Calculated properties

ordered Mg<sub>0.5</sub>Cd<sub>0.5</sub>S<sub>0.5</sub>Se<sub>0.5</sub> [P3m1], neutral Mg vacancy (V<sub>Mg</sub>), 36-atom supercell, referenced to the pure elements by PET-OMat-S (machine-learned potential) => formation energy E<sub>f</sub> 4.79 eV
ordered Ge<sub>0.5</sub>Si<sub>0.5</sub>C [P3m1], neutral Si self-interstitial (Si<sub>i</sub>), 36-atom supercell, referenced to the pure elements by SevenNet-l3i5+D3(BJ) (machine-learned potential) => formation energy E<sub>f</sub> 4.63 eV
Ca<sub>3</sub>PI<sub>3</sub> [Pm-3m], neutral P vacancy (V<sub>P</sub>), 28-atom supercell, referenced to the pure elements by LDA => formation energy E<sub>f</sub> 3.32 eV
ordered Ge<sub>1.5</sub>Si<sub>1.5</sub>N<sub>4</sub> [Imm2], neutral N vacancy (V<sub>N</sub>) (site 4 of 4), 28-atom supercell, referenced to the pure elements by PBE => formation energy E<sub>f</sub> 3.88 eV
FeSbO<sub>4</sub> (iron antimonate) [Cmmm], neutral O vacancy (V<sub>O</sub>) (next to 2 Fe and 1 Sb), 24-atom supercell, referenced to the pure elements by PBEsol (remark: doubtful) => formation energy E<sub>f</sub> 2.66 eV
InAs (indium arsenide) [P3m1], neutral H interstitial (H<sub>i</sub>), +2% biaxial (0001) strain, 36-atom supercell, In-rich conditions by rVV10 (remark: doubtful: it includes the strain energy of another functional's geometry) => formation energy E<sub>f</sub> 1.24 eV
PdTeSe [P3m1], neutral Pd self-interstitial (Pd<sub>i</sub>), 27-atom supercell, referenced to the pure elements by PBE (remark: doubtful: it includes the strain energy of another functional's geometry) => formation energy E<sub>f</sub> 1.13 eV
ordered InGa<sub>0.5</sub>Al<sub>0.5</sub>O<sub>3</sub> [P-6m2], neutral O vacancy (V<sub>O</sub>) (next to 3 Ga), 30-atom supercell, referenced to the pure elements by MACE-MPA-0 (machine-learned potential) => formation energy E<sub>f</sub> 4.62 eV
SnSi4C5 [P3m1], neutral Si interstitial, 30-atom cell, from the pure elements by LDA (remark: doubtful: it includes the strain energy of another functional's geometry) => formation energy E<sub>f</sub> 5.64 eV
ZrMoSe<sub>2</sub>Te<sub>2</sub> [Pm], neutral Mo vacancy (V<sub>Mo</sub>), 24-atom supercell, referenced to the pure elements by PET-MAD-S 1.6 (machine-learned potential) (remark: doubtful: it includes the strain energy of another functional's geometry) => formation energy E<sub>f</sub> 3.69 eV
ordered Sc<sub>0.5</sub>Ga<sub>0.5</sub>N [R-3m], neutral N on the Ga site (N<sub>Ga</sub>), 28-atom supercell, referenced to the pure elements by PET-OMat-S (machine-learned potential) => formation energy E<sub>f</sub> 4.68 eV
Cd6SSe5 [R3], neutral Se vacancy (site 2 of 3), 24-atom cell, from the pure elements by r2SCAN+D4 (remark: doubtful: it includes the strain energy of another functional's geometry) => formation energy E<sub>f</sub> 3.24 eV
ZrPtSi [Pnma], neutral Pt on the Zr site (Pt<sub>Zr</sub>), 24-atom supercell, referenced to the pure elements by TPSS (remark: doubtful: it includes the strain energy of another functional's geometry) => formation energy E<sub>f</sub> 2.78 eV
Al3V3N8 [Pm], neutral N vacancy (site 5 of 8), 28-atom cell, from the pure elements by LDA (remark: doubtful: it includes the strain energy of another functional's geometry) => formation energy E<sub>f</sub> 3.19 eV
PbSnSe2 [R-3m], neutral Se interstitial, 28-atom cell, from the pure elements by MACE-MPA-0 (machine-learned potential) => formation energy E<sub>f</sub> 1.42 eV
CsKBr2 [R-3m], neutral Cs-on-K antisite, 28-atom cell, from the pure elements by PBE+D3 => formation energy E<sub>f</sub> -0.14 eV